Q: What does PET-MAD-S 1.6+D3(BJ) (machine-learned potential) give for La<sub>4</sub>LuSc<sub>3</sub>O<sub>12</sub> (lanthanum lutetium scandium oxide) (P-1) (+4.5% [010]/[100] shear strain)?
A: The elastic strain energy is 6.892 meV atom⁻¹ and the shear stress σ<sub>s</sub> is 3.593 GPa.

Task: estimate the GFN1-xTB (tight binding) result for wurtzite carborundum (ε_[1-100] = -1%, uniaxial).
Answer: elastic strain energy 1.256 meV atom⁻¹ and stress along the uniaxial loading direction (positive for tension) -3.543 GPa

Task: estimate the PET-OMAD-S (machine-learned potential) result for Li2SnMoO6 (R-3) (-4.5% biaxial strain in the (0001) plane, other dimensions held).
Answer: elastic strain energy 42.53 meV atom⁻¹ and direction-averaged in-plane stress σ<sub>ip</sub> (positive for tension) -15.74 GPa

Q: What does PET-OMAD-S (machine-learned potential) give for Ga3AlN4 (Pm) (-2% biaxial strain in the (001) plane)?
A: The elastic strain energy is 10.58 meV atom⁻¹ and the direction-averaged in-plane stress σ<sub>ip</sub> (positive for tension) is -7.726 GPa.

Task: estimate the LAK result for SnGe (Pmma) (+1.6% uniaxial strain along [100], other dimensions held).
Answer: elastic strain energy 2.163 meV atom⁻¹ and stress along the uniaxial loading direction (positive for tension) 1.371 GPa

Q: What does DFT (PBEsol) give for lead zirconate titanate 50/50 (Pb<sub>2</sub>ZrTiO<sub>6</sub>) (I4/m) (+1.6% biaxial strain parallel to (001))?
A: The elastic strain energy is 5.452 meV atom⁻¹ and the direction-averaged in-plane stress σ<sub>ip</sub> (positive for tension) is 4.424 GPa.

Q: What does DFT (PBE) give for Cd3Hg2S3Se2 (R3m) (-1% biaxial strain in the (0001) plane)?
A: The elastic strain energy is 1.480 meV atom⁻¹ and the direction-averaged in-plane stress σ<sub>ip</sub> (positive for tension) is -0.858 GPa.

Q: What does DFT (PBE) give for SiGe (P3m1) (ε_[0001] = +2%, uniaxial)?
A: The elastic strain energy is 4.011 meV atom⁻¹ and the stress along the uniaxial loading direction (positive for tension) is 2.995 GPa.